Computed values

Task: estimate the r2SCAN result for the (21-30) surface plane of Re4Zr9P (space group No. 194).
Answer: surface energy 1.97 J/m2

Q: What does HSE06, without spin-orbit coupling give for magnesium metasilicate (MgSiO3) (space group No. 2)?
A: The computed band gap in the photodiode is 6.30 eV.

Task: estimate the HSE06 result for BeLi2I4 (space group No. 62).
Answer: computed band gap 5.05 eV

Task: estimate the HSE06 result for CaCuF4 (space group I4/mcm) (remark: without scattering by spins).
Answer: lattice thermal conductivity along a at 300 K by the Boltzmann equation in HSE06 3.99 W/(m K), lattice thermal conductivity along b at 300 K by the Boltzmann equation in HSE06 3.99 W/(m K), lattice thermal conductivity along c at 300 K by the Boltzmann equation in HSE06 4.51 W/(m K), mean lattice thermal conductivity with one isotope of each element at 300 K by the Boltzmann equation in HSE06 4.18 W/(m K) and lattice thermal conductivity in its best direction at 300 K by the Boltzmann equation in HSE06 4.51 W/(m K)

Q: What does r2SCAN give for Cu2AgPS4 (space group No. 121)?
A: The net magnetic moment is 0.00 μB/atom.

Task: estimate the r²SCAN+rVV10, for the best-conducting or the mean polarisation result for Th7Te12 (space group P-6) (remark: above a zero of ε1 at 0.43 eV that is too damped to count).
Answer: energy of the lowest plasmon for the best-conducting or the mean polarisation 16.21 eV

Q: What does r2SCAN give for Sr2LaAgF8 (space group I4/mmm)?
A: The lattice thermal conductivity along a at 300 K by the Boltzmann equation in r2SCAN is 2.43 W/(m K), the lattice thermal conductivity along b at 300 K by the Boltzmann equation in r2SCAN is 2.43 W/(m K), the lattice thermal conductivity along c at 300 K by the Boltzmann equation in r2SCAN is 2.55 W/(m K), the free path beyond which half of the heat is carried at 300 K by the Boltzmann equation in r2SCAN is 23.5 nm, the mean lattice thermal conductivity with one isotope of each element at 300 K by the Boltzmann equation in r2SCAN is 2.47 W/(m K) and the share of the heat-carrying phonons' scattering that is by four-phonon collisions at 300 K by the Boltzmann equation in r2SCAN is 17.0 %.

Task: estimate the r2SCAN result for Ca2MnTaO6 (space group P21/m).
Answer: formation energy -3.03 eV/atom

Task: estimate the r²SCAN+U result for Gd2W4O15 (space group P21/c) (remark: the magnetic order is undecided).
Answer: largest atomic moment 6.87 μB, magnetisation 0.00 T and lead of parallel spins over the best other order 0.0 meV per magnetic atom

Q: What does r²SCAN+rVV10 give for La3AsS6 (space group No. 36)?
A: The shear modulus is 19 GPa and the Young's modulus is 50 GPa.

Q: What does r2SCAN give for the (211) surface plane of cubic perovskite strontium ferrate(IV)?
A: The surface energy is 1.12 J/m2.

Task: estimate the r2SCAN result for AlCr8Ta3 (space group No. 156).
Answer: bulk modulus 244 GPa

Task: estimate the Boltzmann equation in r²SCAN result for Lu3ScO6 (space group R-3).
Answer: share of the lattice thermal conductivity that is tunnelling between modes at 300 K by the Boltzmann equation in r2SCAN 2.82 %, ratio of the best direction's lattice thermal conductivity to the worst's at 300 K by the Boltzmann equation in r2SCAN 1.14, lattice thermal conductivity in its worst direction at 300 K by the Boltzmann equation in r2SCAN 11.92 W/(m K), mean width of the phonons, as a share of their frequency, at 300 K by the Boltzmann equation in r2SCAN 1.42 %, mean lattice thermal conductivity at 300 K by the Boltzmann equation in r2SCAN 13.03 W/(m K) and mean lattice thermal conductivity in r2SCAN at 300 K in grains of 20 nm 2.95 W/(m K)

Task: estimate the Boltzmann equation in r²SCAN result for pyrite-type MgSe2 (space group No. 205).
Answer: share of the lattice thermal conductivity that is tunnelling between modes at 300 K by the Boltzmann equation in r2SCAN 2.38 %, ratio of the best direction's lattice thermal conductivity to the worst's at 300 K by the Boltzmann equation in r2SCAN 1.00, lattice thermal conductivity in its worst direction at 300 K by the Boltzmann equation in r2SCAN 6.42 W/(m K), mean width of the phonons, as a share of their frequency, at 300 K by the Boltzmann equation in r2SCAN 1.27 % and mean lattice thermal conductivity at 300 K by the Boltzmann equation in r2SCAN 6.42 W/(m K)

Task: estimate the r²SCAN+rVV10 result for the (10-11) surface plane of CuPt-ordered InSb0.5As0.5.
Answer: surface energy 0.68 J/m2

Task: estimate the r²SCAN+DMFT at 600 K with J = 1.15 eV and no U on the anions, paramagnetic, from the conductivity under 0.5 eV result for Sr2FeO4 (space group I4/mmm) (j: 1.15, double counting: following, bands: r2scan, kelvin: 600, wavelength: 633).
Answer: plasma energy of the conductivity under 0.5 eV by DMFT 1.57 eV

Q: What does derived from perturbation theory for the dielectric response (r²SCAN) give for tin telluride (SnTe) (space group No. 62)?
A: The largest principal refractive index is 4.83 and the mean Born charge of Sn is 3.73 e.

Task: estimate the r²SCAN+U result for Mn5Sr5O13 (space group No. 83).
Answer: lowest optical vibration at Γ 94 cm⁻¹

Task: estimate the PBEsol result for AgSc2Si2 (space group No. 127).
Answer: formation energy -0.72 eV/atom

Task: estimate the the bands' velocities (r²SCAN, with PBEsol's spin-orbit correction) result for Th2Tl (space group I4/mcm).
Answer: plasma energy in r2SCAN, with any correction for spin-orbit coupling 2.76 eV

Q: What does strained cells' levels (r²SCAN, without spin-orbit coupling) give for In2Te2Se (space group Cc) (temperature: 600, bands: hse06, carriers: electrons, doping: 19)?
A: The electrons' deformation potential is 2.3 eV.

Task: estimate the r2SCAN result for LiTiPd6 (space group Fm-3m).
Answer: volume 14.6 Å³/atom

Task: estimate the r²SCAN, from the Fermi surface result for Ta3Ti (space group No. 71).
Answer: mean plasma frequency 5.15 eV

Task: estimate the r²SCAN+rVV10 result for the (010) surface of BaGa2Se4 (space group Cccm).
Answer: surface energy 0.52 J/m2